{"formula": "CdHg2S3", "sg": "Imm2", "case": "(100) surface, 12.4 Å film", "xc": "vdW-DF3-opt2", "ionization energy [eV]": 5.84}
{"formula": "Y3Ni8Ga", "sg": "Cm, monoclinic", "case": "Vac_Y^0 (next to 3 Ga, 12 Ni and 1 Y), 36-atom simulation cell", "xc": "HISS", "average DOS within approximately ±0.4 eV of the Fermi level [states/eV per atom]": 0.446}
{"formula": "NbPo2H", "sg": "R3m", "case": "sheet, 2 layers", "xc": "HSE06+D3", "conduction band minimum below the vacuum level [eV]": 3.27}
{"formula": "RbMoBr6", "sg": "R-3m", "xc": "BEEF-vdW", "mean atomic volume [Å³/atom]": 36.5}
{"formula": "BaTiV2O8", "sg": "C2/m, monoclinic", "case": "(110)-oriented surface, 14.1 Å thick film", "xc": "r2SCAN", "remark": "doubtful: the cell isn't fully relaxed", "ionization energy [eV]": 5.18}
{"formula": "YZrP2", "sg": "R-3m", "case": "neutral Zr interstitial, 28-atom cell, from the pure elements", "xc": "LDA", "remark": "doubtful: it includes the strain energy of another functional's geometry", "defect formation energy [eV]": 3.86}
{"formula": "ScMo2Al4", "sg": "I4/mmm, tetragonal", "case": "(101)-oriented surface, 16.5 Å thick film", "xc": "PBEsol", "specific surface energy [J m-2]": 1.96}
{"formula": "NbSn2S6", "case": "Vac_S^0 (next to 1 Nb and 2 Sn) in a sheet, supercell size: 27 atoms, reference: pure elements", "xc": "MACE-MPA-0 (machine-learned potential)", "defect formation energy [eV]": 1.29}
{"formula": "Zr2TiGe2", "sg": "P4/mbm", "case": "neutral Ti vacancy, 30-atom cell, from the pure elements", "xc": "PBEsol", "defect formation energy [eV]": 2.59}
{"formula": "TiS3", "sg": "P21/m", "case": "Be substituting for S (site 3 of 3), 1 in 24", "xc": "rVV10", "remark": "doubtful: the moment doesn't fit the electron count, so bands are partly filled on this k-mesh", "M_tot per cell [Bohr magnetons]": 0.806, "largest single-site spin moment (m_max) [Bohr magnetons]": 0.243}
{"formula": "TaNbW14", "sg": "Cmmm", "case": "neutral Ta-on-W antisite (site 4 of 6), 32-atom cell, from the pure elements", "xc": "PET-OMAD-S (machine-learned potential)", "defect formation energy [eV]": -0.27}
{"formula": "MgScRhPd", "sg": "F-43m, cubic", "xc": "r2SCAN", "ΔEf [eV per atom]": -0.85}